{"compound": "InB2N2P", "space_group": "I-4m2", "method": "DFT (r2SCAN)", "energy of formation [eV/atom]": -0.1}
{"compound": "AlZr2Ti", "space_group": "P4/mmm", "method": "OFR2", "energy of formation [eV/atom]": -0.2}
{"compound": "PbHgSSe", "space_group": "P3m1", "method": "PET-OMAD-S (machine-learned potential)", "energy of formation [eV/atom]": -0.3}
{"compound": "half-Heusler RhScTe", "method": "DFT-LDA", "energy of formation [eV/atom]": -1.1}